AlGaNAs (space group P1, no. 1) (ordered, space group Cm, 67% unlike pairs) was studied in r2SCAN+rVV10, where its DOS within ~0.4 eV of EF equals 0.103 states/eV per atom.